Calculated properties

Mg2SiO4 [Fd-3m], +1.6% biaxial strain in the (001) plane, other dimensions held; PBEsol; mean NN distance: 1.794 Å; shortest center-to-vertex distance in the O coordination polyhedron: 1.684 Å; maximum first-shell bond length around oxygen: 1.684 Å
Ta<sub>2</sub>Si [I4/mcm, tetragonal], pressure: 4 GPa; r²SCAN; atomic volume: 15.7 Å³ per atom
BeTaSi [P6<sub>3</sub>/mmc, hexagonal], constrained to the BeHfSi lattice; TPSS; density of states within about 0.2 eV of the Fermi energy: 0.356 states/eV per atom
HfRuNiSi<sub>2</sub> [I-4m2, tetragonal]; r²SCAN; min. optical phonon freq. at Γ (imag. as negative): 114.5 cm^-1
tetragonal SrC2 [I4/mmm]; PBEsol; min. optical phonon freq. at Γ (imag. as negative): 194.7 cm^-1
CrB-type NiB, (100)-plane biaxial strain: -2.4%; revPBE; density of states within about 0.2 eV of the Fermi energy: 0.296 states/eV per atom; mean Fermi velocity ⟨v<sub>F</sub>⟩: 4.322 10⁵ m/s
ScAuGe [P6<sub>3</sub>mc, hexagonal]; r²SCAN (remark: doubtful); density of states within about 0.2 eV of the Fermi energy: 0.133 states/eV per atom
Ni<sub>3</sub>Y<sub>2</sub>S<sub>2</sub> [R-3m, rhombohedral]; PBEsol; bulk modulus B: 92 GPa
HfMoN [P3m1, trigonal]; r²SCAN; Debye characteristic temperature from elastic data: 458.0 K
Cu<sub>3</sub>Al [Pm-3n, cubic]; PET-OMAD-S (machine-learned potential); atomic volume: 12.1 Å³ per atom
HfAl<sub>2</sub> [I4/mmm, tetragonal]; PBEsol; density: 7.351 g/cm³; mean NN distance: 2.818 Å; unit-cell edge length a: 3.058 Å; c: 11.23 Å; average Hf-site bond length (12 nearest neighbors): 2.955 Å [measured: HfAl2 (P63/mmc): density 7.532 g/cm³ (X-ray)]
ZnSiN<sub>2</sub> [R3m, rhombohedral], (0001)-plane biaxial strain: +1.5%; PBE+D3(BJ); unit-cell edge length a: 3.103 Å; c: 15.48 Å; density: 4.687 g/cm³; mean NN distance: 1.790 Å; shortest center-to-vertex distance in the Si coordination polyhedron: 1.657 Å; maximum first-shell bond length around silicon: 1.657 Å
HfSiS<sub>4</sub> [I4<sub>1</sub>/amd, tetragonal]; MACE-MPA-0 (machine-learned potential) (remark: without LO-TO splitting); highest-frequency Γ mode without LO–TO splitting: 521 cm^-1
Y<sub>3</sub>ScNi<sub>4</sub>Bi<sub>4</sub> [P-43m, cubic]; LDA (remark: doubtful: it includes the strain energy of another functional's geometry); E<sub>mix</sub> (ref. YNiBi and ScNiBi, both F-43m): 10.68 meV per atom
B11 ZrAg, pressure: 6 GPa; optB88-vdW; density of states within about 0.2 eV of the Fermi energy: 0.544 states/eV per atom; mean Fermi velocity ⟨v<sub>F</sub>⟩: 5.172 10⁵ m/s
ScCu2Al [Fm-3m]; LDA; atomic volume: 13.8 Å³ per atom